Calculations on interstitial O next to interstitial O in HfO2 (Pca21) (charge +1, spin 1/2, about C1 symmetry, nucleus: O with 1 O at 1.32 Å and 2 Hf at 2.15 to 2.18 Å, part of the defect and with the most spin) with r2SCAN on HSE06 geometries (remark: this charge is never the stable one; the electron may be partly the host's own; the sign means little, as η is near 1) yield an oxygen-17 quadrupole coupling constant (QCC) of 11.9 MHz.

With RPBE//r2SCAN+rVV10, we obtain for the reaction O-AlMeCl* + OH → O-AlCl(CH2)* + H2O (hydrogen abstraction by a radical; following O-H* + AlMe2Cl → O-AlMeCl* + CH4; the grafted Al is bonded to one O and one OH of the surface) on hydroxylated α-cristobalite SiO2(101) (single silanols, 4.9 OH/nm²) (1.63 nm² cell) (remark: not checked against measurements; no saddle was found) an overall activation energy (maximum energy increase from any state to any later state, including desorption) of 0.07 eV.

With HSE06 hybrid DFT, we obtain for Co on Ti's site in anatase TiO2 (I41/amd) (charge -1, spin 2, about Cs symmetry, nucleus: O with 2 Ti at 1.87 to 1.88 Å and 1 Co at 2.09 Å, 2.09 Å from the atom with the most spin) a site-projected net spin of p character (PAW sphere) of 0.078 electrons.

Calculations on the F interstitial paired with Ge replacing Zr (F_i–Ge_Zr) in monoclinic ZrO2 (P2_1/c, #14) (charge 0, spin 1/2, about C1 symmetry, nucleus: Zr with 7 O at 2.08 to 2.36 Å and 1 F at 2.15 Å, 2.21 Å from the atom with the most spin) with HSE06 hybrid DFT (remark: a lower, rearranged state exists; the isotropic part is numerically unsure by about 3 MHz; the isotropic part lacks core polarization) yield an a_iso(⁹¹Zr) of 13.7 MHz.

Calculations on S on Ge's site at the 30° Shockley partial in Ge (Fd-3m) (Burgers vector 1/6⟨112⟩, line along ⟨110⟩, glide plane (111), core structure: glide set, with its core atoms paired along the line, one defect per 16.1 Å of line) with r2SCAN meta-GGA yield a shortest interatomic distance from S in the bulk crystal (charge state +1) of 2.54 Å, a Lowdin charge of S, bulk defect in charge state +1 of -0.09 e and a Hirshfeld magnetic moment of S in the bulk in charge state +1 of 0.06 Bohr magnetons.

With r2SCAN molecular dynamics, we obtain for the recoil ejection of AlBr from the surface of clean Al(111) surface after addition of 1.2 Br/nm² (kick along the outward normal to the group AlBr as a whole, which has 6 Al-Al bonds to the surface and whose Al lies 2.37 Å below the highest atom, 0.83 nm² cell at 0 K, one trajectory after a recoil of 2.963 eV) a max atomic displacement (slab atoms, at the time of AlBr escape) of 0.25 Å.

With r2SCAN meta-GGA, we obtain for an O atom (bonded to 1 In and 3 Zn; 3.69 Å from the defect) at interstitial H (charge -1; as a hydroxyl; nearest metals Zn at 2.2 Å, In at 2.3 Å, In at 2.4 Å, In at 2.6 Å and Zn at 2.7 Å) in amorphous oxide of In and Zn in the atomic ratio 2:1 (remark: such values missed their lab check; a learned potential made the glass; it may ionize in a larger cell; metals trap two of the electrons, and in HSE06 such forms are almost never as stable as charge +1; includes a lasting rearrangement of the glass) a nuclear quadrupole coupling constant C_Q of ¹⁷O of -2.50 MHz and an EFG asymmetry parameter η of 0.23.

Calculations on the aqueous equilibrium [VO(H2O)5]²⁺ + NH2OH ⇌ [VO(NH2OH)(H2O)4]²⁺ + H2O (ligand, in any protonation state: hydroxylamine) with PBE0-D3(BJ)/SMD//B3LYP-D4 with no outer waters (remark: the same calculation in ωB97M-V/SMD missed its lab check; the method's mean absolute error on like measurements is 10.0 log units) yield a log10 K_assoc at T = 25 °C of 6.6.

Calculations on Zn_Ga at the Ga core of the 30° Shockley partial dislocation in cubic GaSb (F-43m, #216) (Burgers vector 1/6⟨112⟩, line along ⟨110⟩, glide plane (111), core structure: glide set, with its core atoms paired along the line, one defect per 17.3 Å of line) with dielectric-dependent r2SCAN hybrid on r2SCAN geometries (remark: the same calculation in r2SCAN missed its lab check in Si; only the best place tried, as it's hardly bound or is repelled; includes the potential of a charged line, which depends on the cell; an electronic state is unsure) yield a defect–dislocation interaction energy at defect charge q = -1, with attraction counted as positive of 0.00 eV.

With r2SCAN+rVV10, we obtain for N2H4/bixbyite-Y2O3(111) (clean surface) (coverage 0.52 per nm², intact) a surface deformation energy of 0.13 eV, an adsorbate distortion energy of 0.10 eV, an interaction energy between the distorted adsorbate and distorted surface of -1.75 eV, a dispersion component of the adsorption energy from the nonlocal correlation functional of -0.20 eV, a ΔZPVE upon adsorption of 0.07 eV and an ω_max of the adsorbate (harmonic) of 3513 cm⁻¹.

With ωB97M-V/SMD//B3LYP-D4, we obtain for the third intermediate in the aqueous cleavage of the Si-O bond of Si(NH2)3-OSiH3 (a cluster model of silicon oxynitride) by H3PO4 with H3O⁺ (3 further explicit waters, etchant at 1 mol/L, its parts already together, associative path; at this point: adduct) a Wiberg bond index of the Si–O bond to the leaving group of 0.59, an intrinsic atomic orbital (IAO) charge on the Si center of 1.76 e and a leaving-oxygen IAO charge of -1.04 e.

With rev-vdW-DF2, we obtain for the reaction SiH3CH3* → SiH2CH3* + H* on Si-terminated Mo5Si3(110) (remark: the barrier may be too low, as DFT didn't follow the whole path; it probably has a faster way to split) a breaking Si-H bond distance at the TS of 1.95 Å, a rigid-slab imaginary frequency at the first-order saddle point, given as a positive number of 129 cm⁻¹, a total net Bader charge of the adsorbed species in the TS geometry of -0.35 e and a ΔZPE‡ (forward) of -0.04 eV.

With r2SCAN meta-GGA, we obtain for an O atom (neighbours Zn at 1.94 Å (which has 3 O), Zn at 2.10 Å (4 O), In at 2.11 Å (5 O), In at 2.12 Å (5 O); 3.13 Å from the defect) at an O vacancy holding one H (charge +1; as H on metal; the missing O was bonded to 3 In and 1 Zn; nearest metals In at 2.1 Å, In at 2.2 Å, Zn at 2.6 Å, In at 2.7 Å and Zn at 2.9 Å) in amorphous InGaZnO_x (In/Ga/Zn molar ratio 3/1/1) (remark: such values missed their lab check; a learned potential made the glass) a nuclear quadrupole coupling constant C_Q of ¹⁷O of -2.31 MHz and an EFG asymmetry parameter η of 0.60.

Calculations on the reaction Ir(cod)(Cp)* → Ir(Cp)* + cod* on Ir(100) (cod: 1,5-cyclooctadiene) with optB88-vdW//rev-vdW-DF2 (remark: this method puts whole depositions too far uphill) yield an energy of reaction with all species adsorbed separately of -3.33 eV.

Calculations on cubic CdSe (F-43m, #216) (in shear on (111) along [11-2], other stresses relaxed) with r2SCAN meta-GGA yield a stored elastic energy under 21% shear deformation of 32.6 meV per atom, a stored elastic energy under 24.5% shear deformation of 42.3 meV per atom, a stored elastic energy under 28% shear deformation of 52.7 meV per atom, a stored elastic energy under 31.5% shear deformation of 63.8 meV per atom, a stored elastic energy under 35% shear deformation of 75.5 meV per atom and a stored elastic energy under 38.5% shear deformation of 87.5 meV per atom.

Calculations on the reaction 1/2 S2(g) → S(surface) on S/Rh(111) with 8.0 S atoms nm⁻² adsorbed on the originally clean surface (0.75 nm² cell) with RPBE//r2SCAN+rVV10 (remark: r2SCAN+rVV10 missed its lab check; r2SCAN+rVV10's magnetism here may be an artefact) yield a mean differential reaction energy over the range from zero to this coverage of -1.93 eV and a mean ΔE_rxn from 5.4 nm⁻² up to this coverage of -0.88 eV.

With HSE06 (partly with r2SCAN force constants) + T-matrix and Boltzmann transport, we obtain for Cr replacing Ga (Cr_Ga) in wurtzite GaN (P6_3mc, #186) (neutral, 3 unpaired electrons, 1e20 defects/cm³) (remark: the same calculation in r2SCAN missed its lab check; leaves out scattering by the defect's spin or reorientation; from a small supercell, whose images affect the defect strongly; the force constants are rough) an average inverse relaxation time for phonon-defect scattering at 1 THz (force-constant change ΔK only) of 0.30 ns⁻¹, an average inverse relaxation time for phonon-defect scattering at 1.5 THz (force-constant change ΔK only) of 1.7 ns⁻¹, an average inverse relaxation time for phonon-defect scattering at 2 THz (force-constant change ΔK only) of 6.5 ns⁻¹, an average inverse relaxation time for phonon-defect scattering at 3 THz (force-constant change ΔK only) of 47 ns⁻¹, an average inverse relaxation time for phonon-defect scattering at 4 THz (force-constant change ΔK only) of 54 ns⁻¹ and an average inverse relaxation time for phonon-defect scattering at 6 THz (force-constant change ΔK only) of 18 ns⁻¹.

With DD-PBE0 on HSE06 geometries, we obtain for Tc on Ga's site in beta-Ga2O3 (C2/m) (charge +2, spin 1, on the Ga site with 6 O at a mean 2.00 Å, about C1 symmetry, nucleus: Ga with 6 O at 1.91 to 2.16 Å, 3.13 Å from the atom with the most spin) a ⁶⁹Ga quadrupole coupling constant of 21.1 MHz and an atomic spin population (Voronoi partitioning) of 0.010 electrons.

Calculations on an isolated Ir adatom on a 1T-ZrS2 monolayer with HSE06+D3(BJ)//r2SCAN+rVV10 (remark: the same calculation in r2SCAN+rVV10 missed its lab check on metal adatoms) yield an adatom adsorption energy E_ads (gas-phase atom as zero, negative if bound) of -5.122 eV.

With r2SCAN+rVV10//rev-vdW-DF2, we obtain for CHCHN(a) → C2H2(a) + N(a) on the Al-terminated (100) face of NiAl (remark: the same calculation in rev-vdW-DF2 missed its lab check; a much lower path may exist) an energy barrier for the surface reaction from the adsorbed initial state of 1.92 eV.

With LC-ωPBE-D3(BJ)/SMD//B3LYP-D4 with no outer waters and a literature proton hydration energy, we obtain for the aqueous half-reaction [VOF(H2O)4]⁺ + e⁻ ⇌ [VF(OH)2(H2O)3] (remark: the same calculation in ωB97M-V/SMD missed its lab check; the method's mean absolute error on like measurements is 0.44 V) an E° vs SHE of 0.17 V.

With HISS, we obtain for vacant O site near the boundary between HfO2 and GaN(0001) (4.7 Å into the amorphous HfO2 from interface 2, the N face, (000-1), of GaN against HfO2, at a site bonded to 3 Hf, Fermi level at the VBM of GaN, against O2 molecules) (remark: one site in one model; not checked against measurements) an E^f (q = +1) of 3.08 eV and an E^f (q = 0) of 6.77 eV.

With r2SCAN molecular dynamics, we obtain for the recoil ejection of N from the surface of β-Si3N4(0001) with 6.0 NH2 and 6.0 NH per nm² (kick along the outward normal to the N atom, which has 3 N-Si bonds to the surface and lies 2.10 Å below the highest atom, 1.50 nm² cell at 0 K, one trajectory after a recoil of 13.11 eV, the departing fragment being the kicked atoms with any ligands that hung on them, less any that have broken away) a kinetic energy associated with the fragment's normal velocity at 136.35 fs of 0.07 eV, a kinetic energy associated with the fragment's normal velocity at 167.79 fs of 0.19 eV and a kinetic energy associated with the fragment's normal velocity at 197.65 fs of 0.21 eV.

With r2SCAN meta-GGA, we obtain for a Ga atom (bonded to 4 O; 3.96 Å from the defect) at an O vacancy holding two H (charge 0; as two H on metals; the missing O was bonded to 3 Ga; nearest metals Ga at 2.0 Å, Ga at 2.1 Å, Ga at 2.5 Å, Ga at 3.4 Å and In at 3.5 Å) in amorphous oxide of In and Ga in the atomic ratio 1:5 (remark: such values missed their lab check; a learned potential made the glass) a C_Q (e²qQ/h) of ⁷¹Ga of -13.8 MHz and an EFG asymmetry parameter η of 0.73.

With PBEsol + defect scattering theory, we obtain for interstitial C next to a vacancy of Os in OsSi (Pm-3m) (remark: not checked against measurements; spin-orbit coupling would change it) a Δρ_0/c in the dilute limit of 18.6 μΩ cm per at.%.

Calculations on In diffusion via vacancies in tetragonal MoSi2 (I4/mmm, #139) (on Si's site, paired with a vacancy of Si) with r2SCAN meta-GGA yield an indium Bader net charge in the minimum-energy state of 0.36 e, an In magnetic moment in the lowest-energy configuration of 0 Bohr magnetons, a ground-state relaxation volume of 6.5 Å3, a d_min(In-Si) in the lowest-energy configuration of 2.62 Å and a d_min(In-Mo) in the lowest-energy configuration of 2.65 Å.

Calculations on Si–Si bond cleavage in the silicon cluster model Si(OH)3-Si(OH)3 by OH⁻ in aqueous solution (3 further explicit waters, etchant at 1 mol/L, associative path) with r2SCAN-D4/SMD//B3LYP-D4 (remark: this method missed its lab check; the change with temperature is unreliable; B3LYP-D4 and ωB97M-V disagree, so the saddle may be misplaced) yield a log10 of the pseudo-first-order Eyring rate constant per bond in s⁻¹ at 80 °C and 1 mol/L etchant of 3.3.

Calculations on the gas-phase dissociative electron attachment e⁻ + Cr(CO)5(CNMe) → Cr(CO)5⁻ + CNMe (CNMe: methyl isocyanide) with B2GP-PLYP-D3(BJ)//ωB97X-D3(BJ) (remark: not checked against measurements; spin-contaminated) yield a 0 K thermochemical threshold energy of 0.49 eV.

Calculations on diamond(100)-(2×1), with one H on each dimer atom, after adsorbing 3.0 HCl per nm² (1.01 nm² cell) with rev-vdW-DF2//r2SCAN+rVV10 (remark: a rebuilt layer, which a real surface needn't reach; r2SCAN+rVV10 missed its lab check on level shifts) yield a ΔV_vac relative to the unmodified surface, referenced to the bulk-like potential in the slab interior of 0.69 eV.

Calculations on a Si vacancy near the SiO2/relaxed Si0.5Ge0.5(001) interface (0.8 Å into the Si0.5Ge0.5 from interface 2, at a site bonded to 1 Ge + 2 O + 1 Si) with HSE06 hybrid DFT (remark: one site in one model) yield a total spin moment in charge state +1 of 1 Bohr magnetons, a shortest O–Si separation across the vacancy, charge state +1 of 1.64 Å and a largest atomic Hirshfeld spin population, on Ge, charge state +1 of 0.47 Bohr magnetons.

Calculations on a bilayer of H-MoSeTe (Te-Mo-Se from the bottom) on H-MoSeTe (Se-Mo-Te from the bottom) sliding from AbA BcB to AbA CaC stacking (sites lettered from the bottom, anions in capitals) with optB86b-vdW (remark: the same calculation in r2SCAN+rVV10 missed its lab check; sensitive to the choice of valence shells) yield a width of a shear domain wall in the Frenkel–Kontorova model of 3.76 nm.

Calculations on a shorted capacitor of wurtzite Al0.67Sc0.33N (0001) between Pt(111) electrodes (8 cation planes thick, ordered alloy with zigzag chains of the rarer cation, fcc Pt strained to fit the film, abrupt single-domain model, with Mo in place of the metal of the electrode's first plane at its top interface, polarized toward the top interface) with RPBE on r2SCAN+rVV10 geometries (remark: not checked against measurements; an electrode reconstructed) yield a ΔSBH_n (top interface, relative to unmodified) of -0.66 eV.